Computed values

At the rev-vdW-DF2//r²SCAN+rVV10 level, the reaction O-H* + BCl3 + NH3 → O-BCl2* + NH3·HCl (first ligand exchange) on α-cristobalite SiO₂(101) with a single-silanol density of 4.9 nm⁻² (1.63 nm² cell) (remark: r2SCAN+rVV10 missed its lab check on barriers; a higher saddle may lie on the way; the saddle covers only a later part of the step) shows an activation barrier from the start of the path of 0.20 eV and a ΔETS (vs. separated reactants) of -2.19 eV. At the r²SCAN on r²SCAN+rVV10 geometries level, the reaction Ga-O + CH3OH → Ga-OCH3 + H-O of one molecule with one Ga-O bond in InGaZnO₄ in the amorphous state (at one 1.86 Å bond picked as typical, with the attacked Ga bonded to 5 O, and the leaving O to 2 Ga, 1 In and 1 Zn at angles of 91°, 100° and 158° to the bond) (remark: the same calculation in r2SCAN+rVV10 missed its lab check on reaction energies; a learned potential made the glass; other bonds change too; the search is unsure in glasses with a metal; the attacked bond doesn't fully break; includes a lasting rearrangement of the glass) shows a reaction energy relative to the gas-phase molecule and the pristine glass (negative = exothermic) of 2.43 eV.